First-principles data

At the r²SCAN level, a Cl-for-S substitution in SnSSe [F-43m] (1 of 16 replaced) shows a unit-cell edge length a of 10.70 angstrom, a doped-site bond distance d_avg, averaged over the 3 nearest neighbours of 2.795 angstrom and a change in cell volume per atom of -0.003 %. At the r²SCAN level, Ni3Si4 [C2/m] shows a unit-cell edge length a of 10.78 angstrom, a length of lattice vector b of 3.611 angstrom, a unit-cell parameter c of 4.638 angstrom, a density ρ of 5.477 g cm⁻³, an avg. NN distance r_NN of 2.305 angstrom and a conventional unit cell angle β of 104.3 °. According to HSE06, ordered Rb0.5Na0.5MgP [P4mm] has a unit-cell edge length a of 4.368 angstrom and a unit-cell parameter c of 7.938 angstrom. According to r²SCAN, a Bi-for-Te substitution (site 2 of 4) in Cd7Se3Te4 [R3m] (1 of 12 replaced) has a unit-cell edge length a of 4.500 angstrom, a unit-cell parameter c of 77.80 angstrom, a doped-site bond distance d_avg, averaged over the 4 nearest neighbours of 2.834 angstrom and a change in cell volume per atom of 0.224 %. According to r²SCAN, an Ag-for-Pd substitution in Sc2Pd [Fd-3m] (1 of 8 replaced) has a unit-cell edge length a of 12.49 angstrom, a doped-site bond distance d_avg, averaged over the 12 nearest neighbours of 3.018 angstrom and a change in cell volume per atom of 1.114 %. According to r²SCAN, a Sr-for-Cs substitution in ordered Cs0.5Rb0.5TlI2 [P2/m] (1 of 4 replaced) has a unit-cell edge length a of 9.162 angstrom, a length of lattice vector b of 5.223 angstrom, a unit-cell parameter c of 8.648 angstrom, a doped-site bond distance d_avg, averaged over the 6 nearest neighbours of 3.321 angstrom and a change in cell volume per atom of -1.738 %. According to r²SCAN, an In-for-Ga substitution in Ni2GaGeO6 [R3] (1 of 4 replaced) has a unit-cell edge length a of 4.966 angstrom, a unit-cell parameter c of 13.45 angstrom, a doped-site bond distance d_avg, averaged over the 6 nearest neighbours of 2.139 angstrom and a change in cell volume per atom of 2.075 %. According to r²SCAN, a Rh-for-Al substitution in zinc aluminate spinel (1 of 8 replaced) has a unit-cell edge length a of 8.136 angstrom, a doped-site bond distance d_avg, averaged over the 6 nearest neighbours of 2.041 angstrom and a change in cell volume per atom of 2.043 %. At the r²SCAN level, TaCo3Al2 [P4/mmm] shows a unit-cell edge length a of 2.785 angstrom, a unit-cell parameter c of 9.367 angstrom, a density ρ of 9.407 g cm⁻³, an avg. NN distance r_NN of 2.478 angstrom and an average distance between Co and its 8 nearest neighbours of 2.517 angstrom. According to r²SCAN, PdNi2S4 [I4_1/amd] has a unit-cell edge length a of 6.811 angstrom and a unit-cell parameter c of 9.632 angstrom. At the GGA-PBEsol level, an Au-for-Y substitution (site 1 of 2) in cubic yttrium sesquioxide [Ia-3] (1 of 16 replaced) shows a unit-cell edge length a of 10.53 angstrom, a doped-site bond distance d_avg, averaged over the 6 nearest neighbours of 2.259 angstrom and a change in cell volume per atom of -0.416 %. At the r²SCAN level, Mg4Rh2Ag3 [P-3m1] shows a unit-cell edge length a of 4.455 angstrom, a unit-cell parameter c of 8.502 angstrom, a density ρ of 7.120 g cm⁻³, an avg. NN distance r_NN of 2.731 angstrom and a shortest interatomic distance of 2.718 angstrom. At the r²SCAN level, TaW2 [I4/mmm] shows a unit-cell edge length a of 3.198 angstrom and a unit-cell parameter c of 9.671 angstrom. At the r²SCAN level, SrAu2Zn2 [P4/nmm] shows a unit-cell edge length a of 4.524 angstrom, a unit-cell parameter c of 10.40 angstrom, a density ρ of 9.550 g cm⁻³, an avg. NN distance r_NN of 2.756 angstrom and a shortest interatomic distance of 2.558 angstrom. At the GGA-PBEsol level, La3Co2In4 [P3] shows a unit-cell edge length a of 7.855 angstrom and a unit-cell parameter c of 3.880 angstrom. According to GGA-PBEsol, a (001) slab of MgRuO4 (thickness ≈ 8 Å, indexed as {101} in the underlying tetragonal cell) has a unit-cell edge length a of 4.518 angstrom, a length of lattice vector b of 5.599 angstrom, an avg. NN distance r_NN of 1.858 angstrom and a distance between the outermost atomic planes of 6.722 angstrom.